Task: estimate the ωB97X-D3(BJ) result for gaseous TiCl3(StBu)⁺ (doublet, cation of: (tert-butanethiolato)trichlorotitanium) (remark: the ion is at best metastable).
Answer: zero point energy (ZPE) 3.498 eV

Q: What does DFT (r2SCAN) give for hexagonal gallium nitride (GaN) (space group P63mc, #186) (wurtzite phase, under pure shear stress on the (10-10) plane in the [0001] direction)?
A: The frequency of the softest non-translational phonon mode in a small supercell under 21% shear strain (negative values denote imaginary modes) is 2.54 THz and the frequency of the softest non-translational phonon mode in a small supercell under 31.5% shear strain (negative values denote imaginary modes) is 1.27 THz.

Task: estimate the rev-vdW-DF2 result for SiCl4 adsorbed on TiN(111), with a full layer of F in the places of the next N (coverage 1.08 per nm², intact) (remark: not checked against measurements; an idealized termination).
Answer: adsorption energy (negative if bound) -0.32 eV

Q: What does transition-state theory on optB88-vdW//r²SCAN+rVV10 give for the reaction O-H* + MoCl5 → O-MoCl4* + HCl at a full inhibitor layer of trichloro(propyl)silane (bound by Si(nPr)Cl3 + H* → SiC3H7Cl2* + HCl; 2.7 per nm²), less one molecule per cell, on amorphous Al2O3 with 7.2 OH per nm² (1.11 nm² cell, gas at 10 Pa) (remark: not checked against measurements; one patch of a glass that a learned potential made; the slab has a lower form; with estimated vibrations)?
A: The log10 of the site-normalized net reaction rate in s⁻¹ at 250 °C, with competing channels neglected is 2.1, the log10 of the site-normalized net reaction rate in s⁻¹ at 400 °C, with competing channels neglected is 1.4 and the log10 of the site-normalized net reaction rate in s⁻¹ at 550 °C, with competing channels neglected is 1.0.

Task: estimate the ωB97M-V/SMD//B3LYP-D4 with no outer waters result for the aqueous conversion of [Ge(H2PO4)2(OH)2(H2O)] (trigonal bipyramidal, singlet, ligand bound by 2 phosphoryl O, protonated at phosphoryl O ×4) to [Ge(H2PO4)(H3PO4)(OH)3] (trigonal bipyramidal, singlet, ligand bound by 2 phosphoryl O, protonated at phosphoryl O ×5) (balanced by liquid water; ligand, in any protonation state: phosphate) (remark: not checked against measurements).
Answer: standard Gibbs energy difference (products − reactants) at 25 °C -0.5 kJ/mol

Q: What does hybrid DFT (HSE06) give for interstitial Cl in α-As2Te3 (space group C2/m) (remark: this charge state isn't settled)?
A: The closest chlorine–tellurium distance, charge state +1 is 2.46 Å and the closest chlorine–tellurium distance, charge state -1 is 3.00 Å.

Q: What does rev-vdW-DF2 give for the elementary step Al(CH3)Cl* + * → AlCl* + CH3* on Ni(111) (remark: this method missed its lab check)?
A: The activation barrier relative to the adsorbed reactant is 0.35 eV.

Task: estimate the LAK result for N_O in the TiN(001)–m-HfO2(010)–TiN(001) capacitor stack (within the monoclinic HfO2 layer, d = 10.0 Å from the electrode's outermost plane, interface 1, 3 Hf neighbours, 9.4×10¹³ cm^-2) (remark: one site in one model; not checked against measurements).
Answer: ΔE_f at the gate-electrode Fermi level, N2 and O2 molecules as references 3.26 eV